Compound & Case & Functional & Remark & Result \\
\hline
a free-standing (100) film of 6 cation layers cut from monoclinic (P21/c) Hf0.5Zr0.5O2 & Hf and Zr in alternate planes, with 4 H2O taken up on each face per 27 Å² cell & HSE06 on r2SCAN+rVV10 geometries & not checked against measurements; some molecules are loosely bound and turn easily; sensitive to the arrangement of H; the k-mesh can miss a band edge & ionisation energy on the higher-vacuum-level side 8.52 eV; surface ionization potential on the side where the vacuum level lies lower 8.44 eV; electron affinity referenced to the higher of the slab's two vacuum levels 3.06 eV; electron affinity (EA) on the lower-vacuum-level side 2.98 eV; calculated band gap (counting any surface states) 5.46 eV \\
free-standing (010) slab of monoclinic (P21/c) ZrO₂ with 8 cation layers & bare & one-shot HSE06 on r2SCAN+rVV10 orbitals and geometries & not checked against measurements; the k-mesh can miss a band edge & ionization energy averaged over both surfaces 8.85 eV; electron affinity averaged over both surfaces 3.71 eV; calculated band gap (counting any surface states) 5.14 eV \\
a free-standing (010) film of 6 cation layers cut from monoclinic (P21/c) HfO2 & with 1 NH3 taken up on each face per 26 Å² cell & HSE06 on r2SCAN+rVV10 geometries & not checked against measurements; sensitive to the arrangement of H; the k-mesh can miss a band edge & ionization energy averaged over both surfaces 6.99 eV; electron affinity averaged over both surfaces 1.52 eV; calculated band gap (counting any surface states) 5.47 eV \\
a free-standing (101) film of 6 cation layers cut from rutile (P42/mnm) TiO2 & 2×1 cell, with 2 HCl taken up on each face per 50 Å² cell & one-shot HSE06 on r2SCAN+rVV10 orbitals and geometries & this method missed its lab check; sensitive to the arrangement of H; the k-mesh can miss a band edge & bulk-referenced ionization potential (average of the two surfaces) 8.71 eV \\
freestanding (101)-oriented rutile GeO₂ (P42/mnm) film 6 cation layers thick & 2×1 cell, with 2 HCl taken up on each face per 46 Å² cell & one-shot HSE06 on r2SCAN+rVV10 orbitals and geometries & not checked against measurements; sensitive to the arrangement of H; the k-mesh can miss a band edge & ionization energy averaged over both surfaces 8.93 eV; electron affinity averaged over both surfaces 5.28 eV; calculated band gap (counting any surface states) 3.66 eV \\
free-standing β-Ga₂O₃ (001) slab (C2/m phase) with 6 cation layers & indexed on a 12.2 × 3.0 × 5.8 Å cell, 2×1 cell, with 1 × (O replaced by 2 F) on each face per 37 Å² cell & r2SCAN+rVV10 & the same calculation in HSE06 missed its lab check; the k-mesh can miss a band edge & bulk-referenced ionization potential (average of the two surfaces) 8.59 eV \\